Simulation summary

gas-phase reaction SiCl2(NMe2)2 → SiCl(NMe2)2 + Cl; PBE0-D3(BJ); length of the Si-Cl bond to the dissociating ligand before dissociation: 2.062 Å; total Wiberg-Mayer bond order to the leaving ligand: 0.83; relaxed bond stiffness (inverse compliance) of the bond being cleaved: 255 N/m; q_Bader(LG), reactant (LG = leaving group): -0.78 e; ΔE_elec for dissociation into unrelaxed fragments: 480 kJ/mol